At the HSE06 on r2SCAN geometries level, an In atom (neighbours O at 2.05, 2.07, 2.14, 2.16 and 2.20 Å; nearest metal Zn at 3.04 Å; 5.11 Å from the defect) at an O vacancy with one H 2.5 Å away (charge 0; as H on metal; the missing O was bonded to 1 Ga and 2 Zn; the metals nearest to the vacant site are Ga at 1.7 Å, Zn at 1.8 Å, Zn at 2.2 Å, Ga at 3.5 Å and Zn at 3.6 Å) in low-density a-InGaZnO4 (ρ = 5.24 g/cm³) (remark: not checked against measurements; a learned potential made the glass; this method's Ga and In couplings were 30 to 70% too small in two measured radicals; the isotropic part lacks core polarization; this form is never the stable one in HSE06) shows a ¹¹⁵In Fermi contact hyperfine coupling of 42.9 MHz, a principal value of A(¹¹⁵In) with the smallest magnitude of 39.9 MHz, a ¹¹⁵In hyperfine coupling tensor principal component (intermediate in magnitude) of 40.6 MHz and a largest-magnitude eigenvalue of the In-115 hyperfine matrix of 48.2 MHz.